Computed values

| compound | symmetry | case | functional | work function [eV] |
|---|---|---|---|---|
| tetragonal Zr5Si4 | P41212, no. 92 | (100) face | r2SCAN | 3.96 |
| monoclinic Ta3SeS8 | P21/m, no. 11 | (203) face | r2SCAN+rVV10 | 5.57 |